Computed values

ScZr₄TiSi₄ (scandium zirconium titanium silicide) in P4/m, tetragonal was studied in LDA, where its computed electronic band gap equals 0.00 eV.

InAlCl6 in C2 was studied in RS-DDH, where its computed electronic band gap equals 6.54 eV.

V₃Cr₃Ge₂ (vanadium chromium germanide) in Pmm2, orthorhombic (+1.5% shear deformation between [010] and [001]) was studied in r2SCAN, where its computed electronic band gap equals 0.00 eV.

Within HSE06@PBE, ordered H₃In₀.₅Ga₀.₅NF₃ in Cm, monoclinic ((001)-plane biaxial strain: -1%) is found to have a computed electronic band gap of 6.80 eV.

Within PBEsol, BeCdSnSiP₄ in I4̄, tetragonal is found to have a computed electronic band gap of 0.67 eV.

cyclododecasulfur (sulfur) was studied in r2SCAN+D3(BJ), where its computed electronic band gap equals 2.36 eV. Experimentally, S (Fddd) has a band gap of 2.6 eV (300 K).

TlFeCl₆ (thallium iron chloride) in R3̄, rhombohedral (ferromagnetic alignment) was studied in PBEsol, where its computed electronic band gap equals 0.22 eV.

Within PBEsol+D3(BJ), HP1-silicon disulfide (+3.6% shear deformation between [010] and [100]) is found to have a computed electronic band gap of 3.11 eV.